First-principles data

r2SCAN+U+rVV10 predicts that monoclinic KCaTiCl₆ (C2/c) has an absolute difference between majority- and minority-spin VBM energies of 1.82 eV and an absolute difference between majority- and minority-spin CBM energies of 0.64 eV. r2SCAN predicts that monoclinic Ba₃Ga₄Sn₇ (C2/m) has a N(EF) of 0.33 per eV per atom. r2SCAN+rVV10 predicts that monoclinic C₁₆H₆S₆ (P2₁/c) has a ΔEf of 0.2 eV per atom. r2SCAN+U predicts that monoclinic BaIn₂TiF₈ (P2/m) has a band gap pressure coefficient of -131 meV/GPa, a calculated change in band gap per unit volumetric strain of 3.68 eV, a calculated volume deformation potential of the minimum direct band gap of 2.95 eV and a bulk modulus (K) of 28.0 GPa.